DFT results

According to LDA, rhombohedral BiInRbCsI6 (R3) (remark: doubtful) has an energy of mixing from Cs2InBiI6 and Rb2InBiI6 in the R3 structure of 1.839 meV/atom.